Computed values

Q: What does r2SCAN give for orthorhombic Pb(HCO2)2 (Imm2, orthorhombic)?
A: The energy of formation is -0.99 eV/atom.

Task: estimate the r²SCAN+rVV10 result for tetragonal GaHg2LiSe4 (I-4, tetragonal).
Answer: energy of formation -0.63 eV/atom

Task: estimate the r2SCAN result for hexagonal SnZnSr (P6_3/mmc, hexagonal).
Answer: energy of formation -0.62 eV/atom

Measurements on BeO (bromellite, P63mc) find a formation enthalpy of -609.4 kJ/mol (298.15 K).
Q: What does r2SCAN give for BeO (Pnma)?
A: The energy of formation is -2.91 eV/atom.

Task: estimate the r2SCAN result for rhombohedral Zn15Cd2Tm2 (R-3m, rhombohedral).
Answer: energy of formation -0.23 eV/atom

Q: What does r²SCAN+rVV10 give for GaZrS3 (P-3m1)?
A: The energy of formation is -1.38 eV/atom.

Task: estimate the r²SCAN+rVV10 result for tetragonal BeMgCl4 (I-4, tetragonal).
Answer: energy of formation -1.91 eV/atom

Task: estimate the PBE result for tetragonal BiSrI (P4/nmm, tetragonal).
Answer: energy of formation -1.17 eV/atom

Q: What does r2SCAN give for cubic PtMgSe (F-43m, cubic)?
A: The energy of formation is -0.62 eV/atom.

Task: estimate the r2SCAN result for rhombohedral AgGe2SbTe4 (R3m, rhombohedral).
Answer: energy of formation -0.05 eV/atom

Task: estimate the r²SCAN+rVV10 result for trigonal Bi3IrRh2Zr3 (P3m1, trigonal).
Answer: energy of formation -0.82 eV/atom

Task: estimate the r²SCAN+D4 result for Li3Ge4Br11 (C2).
Answer: energy of formation -0.92 eV/atom